Crystal  Functional  Remark  Energy of the undecet relative to the singlet [kJ/mol]
gaseous [MnBr2]2  r²SCAN-D4//PBE0-D3(BJ)  a ground state's spin is unsure  10.5
gaseous [FeCl3]2  PBE0-D3(BJ)  a ground state's spin is unsure  5.8